hexagonal LuPt$_3$Be$_2$ intermetallic [No. 191] | r²SCAN | formation energy: -1.01 eV per atom
orthorhombic Hf$_3$BO(100) [No. 62] | r²SCAN | surface energy: 2.01 J/m²
Zn4GaAl5Se12 [P1] | r²SCAN | shear modulus: 22 GPa | Young's modulus: 54 GPa
tetragonal potassium scandium oxide KScO$_2$ [No. 122] | r²SCAN | calculated least direct gap: 4.38 eV
tetragonal Ti$_2$ZnBi intermetallic [No. 123], (110) slab | r²SCAN | surface energy: 0.58 J/m²
tetragonal Sc$_2$Ni$_2$In intermetallic [No. 127] | r²SCAN | volume: 16.9 Å³ per atom
Na3AuO3 [P42/mnm] | r²SCAN | shear modulus: 16 GPa | Young's modulus: 44 GPa
triclinic GaNbSi$_{22}$O$_{48}$ [No. 1] | r2SCAN+rVV10 | bulk modulus: 40 GPa
orthorhombic indium niobium molybdenum oxide In$_4$Nb$_7$Mo$_5$O$_{24}$(100) [No. 38] | r²SCAN | surface energy: 0.10 J/m²
orthorhombic Y$_3$Ni$_2$CuSi$_5$Se [No. 59] | r²SCAN | mean surface energy of the equilibrium shape: 0.35 J/m² | share of the equilibrium shape on its main form of face: 82 % | flatness of the equilibrium shape: 8.41 | elongation of the equilibrium shape: 1.04 | sphericity of the equilibrium shape: 0.48
tetragonal Ti$_3$W$_2$NiCu$_3$ intermetallic [No. 107] | r²SCAN | spin polarisation of the current, negative for the minority spin: 0.00 % | lowest plasma frequency of any direction: 1.97 eV | highest plasma frequency of any direction: 4.24 eV | resistivity times mean free path: 14.7 10⁻¹⁶ Ω m² | resistivity times mean free path, along the best axis: 11.0 10⁻¹⁶ Ω m² | resistivity times mean free path, along the worst axis: 45.3 10⁻¹⁶ Ω m²
LiMgGeSe3 [P-31m] | derived from HSE06, and from the study of doping limits (r2SCAN, against HSE06's band edges) | span between the two doping limits: 1.00 eV
triclinic thallium tantalum fluoride TlTaF$_8$ [No. 2] | r2SCAN+rVV10 | calculated least direct gap: 3.93 eV
tetragonal sodium praseodymium oxide NaPrO$_2$ [No. 141] | r2SCAN+rVV10 (remark: 4f moments left out) | net magnetic moment: 0.00 μB per atom
cubic lanthanum bismuth oxide LaBi$_3$O$_6$ [No. 206] | r²SCAN | net magnetic moment: 0.00 μB per atom
tetragonal magnesium cadmium zinc arsenide MgCdZnAs$_2$ [No. 137] | r²SCAN | volume: 23.2 Å³ per atom